DFT results

KPaO3 (Pm-3m), compare: elements by DFT (LDA) => calculated E_g (LDA) 3.09 eV
Sc2Ni2Pb (Cmmm), compare: mixture by DFT (LDA) => calculated E_g (LDA) 0.00 eV